| Compound | Space group | Theory | Remark | Result |
|---|---|---|---|---|
| monoclinic CsAlTe$_2$ | C2/c | G0W0@r²SCAN, before the exciton | - | calculated QP gap E$_g$ (G₀W₀, no e–h interaction) 3.58 eV |
| tetragonal V$_3$Tc$_2$(107) | I4/mmm | r2SCAN | - | specific surface energy 3.4 J m⁻² |
| W7Fe12Ga6 | R-3m | r2SCAN | - | surface energy weighted by Wulff facet area fractions 1.88 J m⁻²; percentage area of the main crystallographic form in the equilibrium habit 59 %; Wulff shape flatness 1; equilibrium crystal shape (ECS) elongation 1.27; ECS sphericity 0.92; 5 nm particle formation energy 0.269 eV/atom |
| orthorhombic Na$_5$WSbSe$_8$(131) | Fdd2 | r²SCAN+rVV10 | perhaps lowered by a distortion | specific surface energy 0.3 J m⁻² |